Simulation summary

[r²SCAN] podlesnoite (BaCa2(CO3)2F2): magnetic moment per atom = 0.00 μB/atom
[PBE] Ba2Si [#62]: magnetic moment per atom = 0.00 μB/atom
[PBE] CrIr [Pmma]: magnetic moment per atom = 0.00 μB/atom
[r²SCAN] α-NaAlO2 [#166]: magnetic moment per atom = 0.00 μB/atom
[r2SCAN+rVV10] CaSnS3 [#15]: magnetic moment per atom = 0.00 μB/atom
[r²SCAN] Ba5B2O2N4 [#139]: magnetic moment per atom = 0.00 μB/atom
[PBE] ThBi2 [#129]: magnetic moment per atom = 0.00 μB/atom
[r²SCAN] gamma′-Cu3Al: magnetic moment per atom = 0.00 μB/atom
[r²SCAN] rock-salt YO: magnetic moment per atom = 0.00 μB/atom
[r²SCAN] Cr3GaB4 [#47] (remark: the magnetic order is undecided): magnetic moment per atom = 0.00 μB/atom
[r2SCAN+rVV10] KCd4P3 [#123]: magnetic moment per atom = 0.00 μB/atom
[r2SCAN+rVV10] LiBaHTe [#156]: magnetic moment per atom = 0.00 μB/atom
[r²SCAN] PtB [#63]: magnetic moment per atom = 0.00 μB/atom
[r²SCAN] BaSr2Al2Si2 [#71]: magnetic moment per atom = 0.00 μB/atom
[PBEsol] FeCo2Sn2S2 [#12]: magnetic moment per atom = 0.00 μB/atom
[r²SCAN] Sm2Bi4O9 [P2] (remark: 4f moments left out): magnetic moment per atom = 0.00 μB/atom